Computed values

Formula & Space group & Case & Functional & Remark & Result \\
\hline
SnO & Pmn2_1, orthorhombic & - & r2SCAN & - & hole mass (harmonic mean over directions) 0.721 m_e \\
Y2Zr2O7 & C2/m, monoclinic & - & optB88-vdW & doubtful & hole mass (harmonic mean over directions) 1.758 m_e \\
V2MoO8 & Cmm2 & +0.75% uniaxial strain along [100] & PBEsol+U & - & hole mass (harmonic mean over directions) 1.937 m_e; energy relative to the unstrained cell 0.571 meV/atom; uniaxial stress, positive in tension 1.923 GPa \\
LaScAl2O6 & P4/mmm, tetragonal & under 6 GPa pressure & r2SCAN+rVV10 & - & hole mass (harmonic mean over directions) 0.842 m_e \\
PbCd3S3Se & R3m, rhombohedral & - & N12 & - & hole mass (harmonic mean over directions) 0.427 m_e \\
N & Immm, orthorhombic & under 3 GPa pressure & rev-vdW-DF2 & doubtful & hole mass (harmonic mean over directions) 3.506 m_e \\
SrZn7O8 & P3m1, trigonal & lattice parameters set to CaZn7O8 values & vdW-DF-cx & - & hole mass (harmonic mean over directions) 0.657 m_e \\
ordered ZnSe0.25Te0.5S0.25 & Cm, monoclinic & under uniaxial strain of +1.6% in the [001] direction & GLLB-SC & - & hole mass (harmonic mean over directions) 0.302 m_e \\
C2H6Zn & P2_1/c, monoclinic & - & LDA & doubtful & hole mass (harmonic mean over directions) 1.941 m_e \\
C4H16B5NO11 & P1, triclinic & biaxially strained by -1.5% in the (001) plane & HSE12 & doubtful & hole mass (harmonic mean over directions) 6.621 m_e \\
ordered Cd0.4Mg0.6S0.6Se0.4 & Imm2, orthorhombic & - & optB88-vdW & - & hole mass (harmonic mean over directions) 0.504 m_e \\
Na2AgCoCl6 & P-3m1, trigonal & - & r2SCAN & doubtful & hole mass (harmonic mean over directions) 2.749 m_e \\
Rb2K2CdP2 & R-3m, rhombohedral & - & PBEsol & - & hole mass (harmonic mean over directions) 1.897 m_e; shear modulus (Hill average) 7.88 GPa; Young's modulus (Hill average) 20.35 GPa; elastic constant C11 28.56 GPa; elastic constant C12 11.19 GPa \\
Ca2AuO2Cl & R-3m, rhombohedral & - & HSE06 & doubtful: the k-points may have missed a band edge, or a crossing of bands & hole mass (harmonic mean over directions) 0.801 m_e \\
C18H16Cl2N4Pd & P-1, triclinic & under 2 GPa pressure & HSE06+D3 & doubtful & hole mass (harmonic mean over directions) 2.038 m_e \\
ordered GeSe0.5Te0.5 & - & sheet, uniaxial Δa/a0 = +1.5%, with a the shortest lattice vector & LDA & - & hole mass (harmonic mean over directions) 0.122 m_e; energy relative to the unstrained cell 1.216 meV/atom; uniaxial stress, positive in tension 0.653 N/m \\
ε-MoO3 & - & [100]–[010] shear strain: +4.5% & rev-vdW-DF2 & doubtful & hole mass (harmonic mean over directions) 1.774 m_e \\
Fr2NiH4 & I4/mmm, tetragonal & under 1.5 GPa pressure & HSE06 & doubtful & hole mass (harmonic mean over directions) 7.320 m_e \\
LiO2Br & Cmcm, orthorhombic & - & r2SCAN+D3(BJ) & doubtful & hole mass (harmonic mean over directions) 3.108 m_e \\
KLaZr2O6 & Amm2, orthorhombic & - & SCAN & - & hole mass (harmonic mean over directions) 1.425 m_e \\
PdTl2F6 & P-3m1, trigonal & - & PBEsol & - & hole mass (harmonic mean over directions) 1.527 m_e \\
BiAlB2O6 & C2, monoclinic & [100]–[010] shear strain: +2.25% & PBEsol & doubtful & hole mass (harmonic mean over directions) 2.027 m_e \\
Ge6S2SeTe3 & C2/m, monoclinic & - & TM & doubtful: the gap is so narrow that the bands may be inverted & hole mass (harmonic mean over directions) 0.035 m_e \\
Ir2Sn2SeS & Pc & - & PBEsol & doubtful & hole mass (harmonic mean over directions) 0.342 m_e \\
GeHBr3 & P6_3, hexagonal & - & MVS & - & hole mass (harmonic mean over directions) 2.390 m_e \\
SnGe3Se2Te2 & R3m & - & rev-vdW-DF2 & doubtful & hole mass (harmonic mean over directions) 0.195 m_e \\
Cd2Pb3S3Se2 & Imm2, orthorhombic & - & PBEsol & - & hole mass (harmonic mean over directions) 1.637 m_e \\
KMg4PAs2 & P4/mmm & at 2 GPa & LDA & - & hole mass (harmonic mean over directions) 0.583 m_e \\
CsRbPtC2 & P3m1 & - & LDA & - & hole mass (harmonic mean over directions) 0.342 m_e \\
K2CdCl4 & C2/m, monoclinic & - & PBEsol & doubtful & hole mass (harmonic mean over directions) 1.378 m_e \\
CaSnSb2O8 & C2/m, monoclinic & lattice parameters set to SrSnSb2O8 values & PBEsol & doubtful & hole mass (harmonic mean over directions) 2.562 m_e \\
BaSrHfS4 & Cmmm, orthorhombic & biaxially strained by +1% in the (001) plane & HSE06 & doubtful & hole mass (harmonic mean over directions) 0.841 m_e \\